{"compound": "orthorhombic CaMg2MnSe4", "space_group": "Fmmm", "system": "substitutional arsenic on the selenium site (As_Se) (next to 1 Ca, 4 Mg and 1 Mn), 1 in 16", "method": "PET-OMat-S (machine-learned potential)", "substitution energy E_sub [eV]": 1.56}
{"compound": "orthorhombic LaPdGa2Si", "space_group": "Imm2", "system": "(100) facet, 12.5 Å film", "method": "optB88-vdW", "density of electronic states g(E) within roughly 0.2 eV on either side of the Fermi level [states/eV per atom]": 0.407}
{"compound": "orthorhombic LiH2SeI", "space_group": "Pmma", "system": "neutral hydrogen interstitial (H_i), 40-atom cell", "method": "PBEsol", "total spin moment per cell [μB]": 1, "maximum atom-resolved spin moment [μB]": 0.215}
{"compound": "tetragonal NbCu2Zn3", "space_group": "P4/mmm", "method": "PBEsol", "density of electronic states g(E) within roughly 0.4 eV on either side of the Fermi level [states/eV per atom]": 0.365}